Task: estimate the DFT-PBE result for CuGaSSe (space group Pmm2) (-2% biaxial strain in the (001) plane).
Answer: unit-cell parameter a 3.780 Å, length of lattice vector b 3.835 Å, lattice constant c 5.708 Å, theoretical density 4.903 g/cc, average nearest-neighbour interatomic distance 2.342 Å and minimum distance from S to its nearest neighbors 2.285 Å

Task: estimate the GFN1-xTB (tight binding) result for HfSi3C4 (space group P3m1) (at 6 GPa) (remark: doubtful).
Answer: electron effective mass 2.99 mₑ

Task: estimate the DFT-PBE result for cubic In4PSb3 (space group P-43m, #215).
Answer: theoretical density 5.257 g/cc, average nearest-neighbour interatomic distance 2.727 Å, unit-cell parameter a 6.465 Å and average nearest-neighbor distance at the 4-coordinate Sb site 2.852 Å

Q: What does PBE+D3(BJ) give for ZnCd3S4 (space group Cm)?
A: The mean atomic volume is 23.8 Å3/atom.

Q: What does MACE-MPA-0 (machine-learned potential) give for orthorhombic KO6ScSn2 (space group Amm2, #38)?
A: The compression modulus is 118 GPa.

Task: estimate the DFT-HSE06 result for tetragonal CdFeMg2O4 (space group P4/mmm, #123).
Answer: magnetic moment per atom 0.50 Bohr magnetons per atom

Task: estimate the DFT-r2SCAN result for VTiSi2 (space group Cmmm).
Answer: unit-cell parameter a 3.461 Å, length of lattice vector b 4.226 Å, lattice constant c 7.432 Å, theoretical density 4.734 g/cc, average nearest-neighbour interatomic distance 2.513 Å and minimum distance from Si to its nearest neighbors 2.486 Å

Q: What does rev-vdW-DF2 give for orthorhombic Mo3ReS8 (space group Pmm2, #25) ((010) plane strained biaxially by +0.8%)?
A: The calculated E_gap is 0.00 eV.

Task: estimate the WC result for Al (space group Fm-3m).
Answer: compression modulus 85 GPa
Experimentally, it has a bulk modulus of 75 GPa (293 K).

Q: What does DFT-PBEsol give for rhombohedral Cu3Ni3Sn2 (space group R-3m, #166) (remark: doubtful: it includes the strain energy of another functional's geometry)?
A: The ΔE_f is -0.08 eV/atom.

Q: What does PBE+D3(BJ) give for 4H-zinc sulfide (initial symmetry P63mc, configuration 2) (remark: doubtful: it includes the strain energy of another functional's geometry)?
A: The ΔE_f is -0.88 eV/atom.
Measurements on ZnS (phase not stated) find a formation enthalpy of -206 kJ/mol (298 K).

Q: What does DFT-r2SCAN give for rock-salt scandium arsenide?
A: The ν (Hill average) is 0.229, the longitudinal wave speed c_L in a polycrystal is 5.995 km s⁻¹, the transverse wave speed c_T in a polycrystalline solid is 3.556 km s⁻¹ and the Debye characteristic temperature from elastic data is 427.7 K.

Task: estimate the GW (G0W0 from LDA) result for cubic Ag4OS (space group P-43m, #215).
Answer: calculated E_gap 1.79 eV

Task: estimate the DFT-PBEsol result for LiFe2ZnAs2 (space group Pmma) (+2% biaxial strain in the (001) plane).
Answer: unit-cell parameter a 5.542 Å, length of lattice vector b 5.541 Å, lattice constant c 5.590 Å, theoretical density 6.459 g/cc, average nearest-neighbour interatomic distance 2.406 Å and minimum distance from As to its nearest neighbors 2.339 Å

Task: estimate the DFT-PBE result for rhombohedral AlGa3Sb4 (space group R3m, #160) (uniaxial strain ∥ [0001]: +1%).
Answer: unit-cell parameter a 4.395 Å, lattice constant c 43.41 Å, theoretical density 4.962 g/cc, average nearest-neighbour interatomic distance 2.696 Å, minimum distance from Al to its nearest neighbors 2.696 Å and longest Al bond length in the first coordination shell 2.713 Å

Q: What does DFT-PBE give for cubic FHZn (space group F-43m, #216)?
A: The mean atomic volume is 10.2 Å3/atom.